Computed values

formula & space group & case & theory & density of states within about 0.2 eV of the Fermi energy [states/eV per atom] & total energy per atom referenced to zero strain [meV/atom] & mean biaxial stress (tension positive) [GPa] \\
\hline
Nb2Cr2CN & No. 99 & -2.25% biaxial strain in (001), no Poisson relaxation & DFT (LDA) & 0.358 & 30.13 & -20.94 \\